Formula	Case	Method	Remark	Result
Ta0.92Zr0.08Ox glass	-	r2SCAN+rVV10	a learned potential made the glass	harmonic heat capacity (100 K) 0.129 J/(g K); harmonic heat capacity (150 K) 0.190 J/(g K); harmonic heat capacity (200 K) 0.237 J/(g K); harmonic heat capacity (250 K) 0.272 J/(g K); harmonic heat capacity (300 K) 0.299 J/(g K); harmonic heat capacity (400 K) 0.335 J/(g K)
glassy Ta-P (20 at.% P, balance Ta)	-	r2SCAN meta-GGA	a learned potential made the glass; this method failed its lab check	total thermal conductivity (600 K) 8.67 W/(m K)
Ta0.68Si0.13Ti0.13Ga0.06O2.31 glass	-	r2SCAN meta-GGA	a learned potential made the glass	static dielectric constant 15.925
Si0.75Zr0.25Ox glass	-	r2SCAN+rVV10	a learned potential made the glass; this method failed its lab check; its conductivities tend to be low	Allen-Feldman thermal conductivity (600 K) 0.884 W/(m K)
melt-quenched amorphous AlLiTiOx (Al:Li:Ti = 67:20:13)	-	r2SCAN+rVV10	a learned potential made the glass; this method failed its lab check; its conductivities tend to be low	Allen-Feldman thermal conductivity (100 K) 0.541 W/(m K); Allen-Feldman thermal conductivity (150 K) 0.850 W/(m K); Allen-Feldman thermal conductivity (200 K) 1.09 W/(m K); Allen-Feldman thermal conductivity (250 K) 1.26 W/(m K); Allen-Feldman thermal conductivity (400 K) 1.55 W/(m K); Allen-Feldman thermal conductivity (500 K) 1.64 W/(m K)
Al0.65Zr0.24Si0.11O1.68 glass	-	r2SCAN+rVV10	a learned potential made the glass	harmonic heat capacity (100 K) 0.208 J/(g K); harmonic heat capacity (150 K) 0.348 J/(g K); harmonic heat capacity (200 K) 0.468 J/(g K); harmonic heat capacity (250 K) 0.564 J/(g K); harmonic heat capacity (300 K) 0.640 J/(g K); harmonic heat capacity (400 K) 0.744 J/(g K)
amorphous Si0.606C0.394:H (6 at.% H, mass density 2.329 g cm⁻³)	-	r2SCAN+rVV10	a learned potential made the glass; this method failed its lab check; its conductivities tend to be low	Allen-Feldman thermal conductivity (600 K) 0.966 W/(m K)
silicon yttrium boron oxynitride glass (Si0.68Y0.2B0.12O0.566N0.849)	-	r2SCAN+rVV10	a learned potential made the glass	mean Born charge (B) 2.01 e; mean Born charge (N) -2.34 e; mean Born charge (O) -2.03 e; mean Born charge (Si) 3.20 e; mean Born charge (Y) 3.71 e
silicon aluminum boron oxynitride glass (Si0.61Al0.27B0.12O1.451N0.236)	-	r2SCAN+rVV10	a learned potential made the glass	harmonic heat capacity (100 K) 0.254 J/(g K); harmonic heat capacity (150 K) 0.411 J/(g K); harmonic heat capacity (200 K) 0.546 J/(g K); harmonic heat capacity (250 K) 0.660 J/(g K); harmonic heat capacity (300 K) 0.756 J/(g K); harmonic heat capacity (400 K) 0.902 J/(g K)
O-Al-Mg glass (28.6 at.% Al and 14.3 at.% Mg, balance O)	Cl_{i} defect, avg. over sites	HSE06 hybrid DFT	this method missed its lab check; a learned potential made the glass	vertical level above valence band (charge 0 to -1) 3.59 eV; vertical level below conduction band (charge 0 to -1) 1.63 eV
amorphous As26Se43S31	-	r2SCAN+rVV10	a learned potential made the glass	electronic dielectric constant 6.86; static dielectric constant 9.71
Se0.52As0.35Ge0.13 glass	-	r2SCAN+rVV10	a learned potential made the glass	harmonic heat capacity (100 K) 0.220 J/(g K); harmonic heat capacity (150 K) 0.266 J/(g K); harmonic heat capacity (200 K) 0.288 J/(g K); harmonic heat capacity (250 K) 0.300 J/(g K); harmonic heat capacity (300 K) 0.307 J/(g K); harmonic heat capacity (400 K) 0.315 J/(g K)